DFT results

Calculations on the vacancy–S complex (V_Si–S_C) in 4H-silicon carbide (4H polytype, charge 0, spin 1, on the hexagonal site of C and the hexagonal site of Si, about Cs symmetry, nucleus: C with 4 Si at 1.88 to 1.90 Å, 2.95 Å from the atom with the most spin, mean of 2 alike) with DD-PBE0 on HSE06 geometries yield an isotropic ¹³C hyperfine coupling a of 6.82 MHz, an axial ¹³C hyperfine coupling b (A∥ = a + 2b) of 2.42 MHz and a net spin on the atom (in its Voronoi cell) of 0.042 electrons. Calculations on a substitutional Ru impurity in carbon (No. 227) (charge +1, spin 1/2, about D2d symmetry, nucleus: C with 4 C at 1.54 to 1.56 Å, 2.97 Å from the atom with the most spin, mean of 4 alike) with r2SCAN on HSE06 geometries (remark: not a gapped ground state in this method; in a test radical the isotropic part was over 25% off the all-electron value) yield an isotropic ¹³C hyperfine coupling a of -0.66 MHz and an axial ¹³C hyperfine coupling b (A∥ = a + 2b) of 0.73 MHz. With HSE06, we obtain for the vacancy–C complex (V_P–C_P) in zinc blende indium phosphide (charge +1, spin 1/2, about Cs symmetry, nucleus: C with 4 In at 2.17 to 2.26 Å, part of the defect, 6.62 Å from the atom with the most spin) (remark: this charge is never the stable one) an isotropic ¹³C hyperfine coupling a of 0.37 MHz, an axial ¹³C hyperfine coupling b (A∥ = a + 2b) of 0.67 MHz, a net spin on the atom (in its Voronoi cell) of 0.006 electrons and a net p spin on the atom (in its PAW sphere) of 0.003 electrons.